{"formula": "TiSrO3", "sg": "P4mm, tetragonal", "experiment": "TiSrO3 (phase not stated): size of the birefringence = 0.0024 (single crystal, fully 18O-substituted, approximate low-temperature maximum, under 1.40 kV/cm along [110], rotating analyzer)", "xc": "PBEsol", "remark": "doubtful: two programs disagree under PBEsol", "birefringence n_∥ − n_⊥ relative to the optic axis": -0.043}
{"formula": "AlN", "sg": "P63/mmc, hexagonal", "case": "started as NiAs type", "xc": "PBEsol", "remark": "doubtful", "birefringence n_∥ − n_⊥ relative to the optic axis": 0.044}
{"formula": "ScInO3", "sg": "P63/mmc, hexagonal", "xc": "PBE", "remark": "doubtful", "birefringence n_∥ − n_⊥ relative to the optic axis": -0.016}
{"formula": "zinc-blende AgI", "case": "started as zinc blende", "experiment": "AgI (iodyrite, P63mc): size of the birefringence = 0.01 (single crystal, at 589 nm)", "xc": "PBEsol", "birefringence n_∥ − n_⊥ relative to the optic axis": 0.000}
{"formula": "rhombohedral TiBaO3", "sg": "R3m, rhombohedral", "experiment": "TiBaO3 (P4mm): size of the birefringence = 0.07 (single crystal)", "xc": "PBE", "remark": "doubtful", "birefringence n_∥ − n_⊥ relative to the optic axis": -0.146}
{"formula": "LiIO3", "sg": "P63", "case": "+3% uniaxial strain along [0001]", "experiment": "unstrained LiIO3 (α, P63): size of the birefringence = 0.15 (single crystal, approximate, no - ne)", "xc": "PBEsol", "remark": "doubtful", "birefringence n_∥ − n_⊥ relative to the optic axis": -0.124}
{"formula": "AuYO2", "sg": "P63/mmc, hexagonal", "case": "-1.5% biaxial strain in the (0001) plane", "xc": "PBE", "remark": "doubtful", "birefringence n_∥ − n_⊥ relative to the optic axis": -0.101}
{"formula": "InScN2", "sg": "R-3m, rhombohedral", "case": "-0.8% biaxial strain in the (0001) plane", "xc": "PBEsol", "remark": "doubtful", "birefringence n_∥ − n_⊥ relative to the optic axis": -0.058}
{"formula": "ZnCd3Se4", "sg": "P-43m, cubic", "case": "on the lattice of Cd3ZnS4", "xc": "PBE", "birefringence n_∥ − n_⊥ relative to the optic axis": 0.000}
{"formula": "Sr3NCl3", "sg": "Pm-3m, cubic", "xc": "PBE+D3", "birefringence n_∥ − n_⊥ relative to the optic axis": 0.000}
{"formula": "GaAs", "sg": "F-43m", "case": "on the lattice of GaP", "xc": "PBE", "birefringence n_∥ − n_⊥ relative to the optic axis": 0.000}
{"formula": "cubic diamond (C)", "case": "-1.5% biaxial strain in the (001) plane", "experiment": "unstrained C (graphite, P63/mmc): size of the birefringence = 0.5 (single crystal)", "xc": "PBEsol", "remark": "doubtful", "birefringence n_∥ − n_⊥ relative to the optic axis": 0.045}
{"formula": "Cu4OS", "sg": "P-43m", "xc": "PBEsol", "birefringence n_∥ − n_⊥ relative to the optic axis": 0.000}
{"formula": "Be2MgAs2", "sg": "P-3m1, trigonal", "xc": "r²SCAN", "remark": "doubtful: two programs disagree under PBEsol", "birefringence n_∥ − n_⊥ relative to the optic axis": 0.017}
{"formula": "MgTiO3", "sg": "P4mm", "xc": "PBEsol", "remark": "doubtful: two programs disagree under PBEsol", "birefringence n_∥ − n_⊥ relative to the optic axis": -0.065}
{"formula": "CdCl2", "sg": "R-3m, rhombohedral", "xc": "PBE+D3(BJ)", "remark": "doubtful", "birefringence n_∥ − n_⊥ relative to the optic axis": -0.178}
{"formula": "delafossite CuScO2", "sg": "R-3m, rhombohedral", "xc": "PBEsol", "remark": "doubtful", "birefringence n_∥ − n_⊥ relative to the optic axis": -0.165}
{"formula": "vacancy-ordered double perovskite SnRb2Br6", "case": "on the lattice of Rb2SnCl6", "xc": "PBE", "birefringence n_∥ − n_⊥ relative to the optic axis": 0.000}
{"formula": "akimotoite (MgSiO3)", "sg": "R-3", "experiment": "MgSiO3 (enstatite, Pbca): size of the birefringence = 0.009 (single crystal, at 589 nm, natural mineral, gamma minus alpha)", "xc": "PBE", "remark": "doubtful", "birefringence n_∥ − n_⊥ relative to the optic axis": -0.036}
{"formula": "InY2N3", "sg": "P-3m1, trigonal", "xc": "PBE", "remark": "doubtful", "birefringence n_∥ − n_⊥ relative to the optic axis": -0.067}
{"formula": "CaHCl", "sg": "P4/nmm, tetragonal", "xc": "PBE", "remark": "doubtful", "birefringence n_∥ − n_⊥ relative to the optic axis": -0.073}
{"formula": "α-AlLiO2", "case": "-2.4% biaxial strain in the (0001) plane", "xc": "PBEsol", "remark": "doubtful", "birefringence n_∥ − n_⊥ relative to the optic axis": -0.034}
{"formula": "LuSiGeNbO8", "sg": "I-4m2, tetragonal", "xc": "PBE", "remark": "doubtful", "birefringence n_∥ − n_⊥ relative to the optic axis": 0.095}
{"formula": "Ga2InSc3N6", "sg": "P3m1, trigonal", "xc": "PBEsol", "remark": "doubtful: two programs disagree under PBEsol", "birefringence n_∥ − n_⊥ relative to the optic axis": -0.050}